First-principles data

Q: What does rev-vdW-DF2 give for Zn adsorbed on free-standing single-layer 2H-WSe2?
A: The stable charge state at midgap Fermi level is 0.00 e.